[PBEsol] Pt3B [P2221], neutral H interstitial, 32-atom cell, Pt-rich: formation energy = 0.07 eV
[vdW-DF3-opt1] YZn2Zr [Fm-3m]: N(E) within ~0.4 eV of E_F = 0.925 states/eV per atom
[HSE12s] Pt4RhV5 [P4/mmm], (110) surface plane, 3.8 Å thick film: N(E) within ~0.2 eV of E_F = 0.808 states/eV per atom
[GAM] ordered In0.5Al0.5As0.5Sb0.5 [Pmmn]: N(E) within ~0.2 eV of E_F = 0.411 states/eV per atom
[SOGGA] BaS3V, film with its surfaces parallel to the (110) planes, ≈11 Å thick, S → Te substitution at the outermost S sites: net magnetic moment μ = 0.09 μB per atom
[r2SCAN] IrNi [R-3m], (10-10) surface plane, 6.1 Å thick film: work function φ = 5.05 eV
[r2SCAN] Ti2PtNi2 [P4/mbm], (100) surface, 6.7 Å film: specific surface energy = 2.44 J m-2
[SevenNet-0 (machine-learned potential)] AuCu5Sn6 [P-3m1]: E_f = -0.06 eV atom⁻¹
[LDA] ordered CuS0.5Te0.5 [P4mm], Br replacing S, doped with 25% bromine: N(E) within ~0.4 eV of E_F = 0.549 states/eV per atom
[r2SCAN] Cs6TeSO8F2 [F-43m] (remark: doubtful): hole conductivity effective mass (directional harmonic mean) = 4.116 m₀
[r2SCAN] LiNbIrAl [F-43m], (110) surface, 8.6 Å film: specific surface energy = 2.32 J m-2
[PBEsol] ordered Mg0.25Cd0.25Zn0.5S [P3m1]: G_VRH = 23.52 GPa, Young's modulus E in the Hill approximation = 63.18 GPa, single-crystal elastic constant C11 = 98.79 GPa, single-crystal elastic constant C12 = 52.94 GPa
[rVV10] Pt2SSe5Sn [P3m1], neutral vacant Se site (site 2 of 5), supercell size: 36 atoms: N(E) within ~0.4 eV of E_F = 0.274 states/eV per atom
[PBEsol] ordered Cd0.2Hg0.8Se0.2S0.6Te0.2 [C222]: E_f = -0.25 eV atom⁻¹
[mBEEF] AlNi2 [Pnma]: average volume per atom = 11.1 A^3/atom
[HSE06] α-P3N5 [C2/c], O substituting for N (site 2 of 3), 1 in 20: substitution energy E_sub = 0.02 eV